Formula; Case; Theory; Emission angle θ with respect to the surface normal as the AlF2 comes clear [°]; Lateral kinetic energy of AlF2 as it clears the surface [eV]; ro-vibrational KE of AlF2 upon detachment from the surface [eV]; Slab kinetic energy at the moment of AlF2 escape [eV]; max. displacement in the slab as the AlF2 group gets clear [Å]
AlN(0001), with three F for every four top Al atoms; recoil ejection of AlF from the surface, kick along the outward normal to the group AlF as a whole with ligands that it shared with its neighbours, which has 3 Al-N and 1 F-Al bonds to the surface and whose Al lies 1.81 Å below the highest atom, 1.00 nm² cell at 0 K, one trajectory after a recoil of 13.7 eV; r2SCAN molecular dynamics; 45; 0.54; 0.42; 1.89; 0.89